Simulation summary

Compound & Symmetry & Functional & Result \\
\hline
RuRhIn2 & P4/mmm & r²SCAN & number of 5p electrons per indium atom in filled states 2.0; centroid of the occupied In 5p PDOS (EF = 0) -3.74 eV \\
C12H21NO2 & P-1, no. 2 & r2SCAN+rVV10 & number of 2p electrons per carbon atom in filled states 3.0; C 2p-band center vs. VBM (occupied states) -3.96 eV; number of 1s electrons per hydrogen atom in filled states 0.7; H 1s-band center vs. VBM (occupied states) -4.26 eV; number of 2p electrons per oxygen atom in filled states 4.5; O 2p-band center vs. VBM (occupied states) -3.70 eV \\
Y6ZnSi2 & Immm, no. 71 & r²SCAN & number of 4d electrons per yttrium atom in filled states 2.1; centroid of the occupied Y 4d PDOS (EF = 0) -1.50 eV; number of 3d electrons per zinc atom in filled states 9.9; centroid of the occupied Zn 3d PDOS (EF = 0) -6.94 eV; number of 3p electrons per silicon atom in filled states 3.2; centroid of the occupied Si 3p PDOS (EF = 0) -2.56 eV \\
ordered In0.5Al0.5S & C2/m, no. 12 & r2SCAN+rVV10 & number of 5s electrons per indium atom in filled states 1.8; In 5s-band center vs. VBM (occupied states) -3.19 eV; number of 5p electrons per indium atom in filled states 1.0; number of 3p electrons per aluminum atom in filled states 1.6; number of 3p electrons per sulfur atom in filled states 4.7; S 3p-band center vs. VBM (occupied states) -3.17 eV \\